With PET-MAD, by classical dynamics at 300 K, we obtain for hexaindium heptasulfide (In6S7) in #11 (temperature: 800) a linear thermal expansion at 300 K in dynamics under a universal potential of 14.3 10⁻⁶/K.
Calculations on Sc5Ti3N8 in #166 (temperature: 1600) with PET-MAD, by classical dynamics at 300 K yield a linear thermal expansion at 300 K in dynamics under a universal potential of 9.0 10⁻⁶/K.